Simulation summary

| Compound | System | Functional | Remark | Exchange splitting of the valence band maximum (minority minus majority spin) [eV] | Minority-spin CBM minus majority-spin CBM [eV] |
|---|---|---|---|---|---|
| 2H-phase MoS2 (P63/mmc) with 2.08% I-for-S substitution (dopant concentration 7.7×10²⁰ cm⁻³) | bulk layered crystal, periodic array of neutral dopants, at the undoped r2SCAN+rVV10 lattice, no spin-orbit coupling | HSE06 on r2SCAN+rVV10 geometries | not checked against measurements; unreliable, as the coarse k-mesh may polarize the carriers falsely; its carriers are neither clearly free nor bound | 0.044 | 0.084 |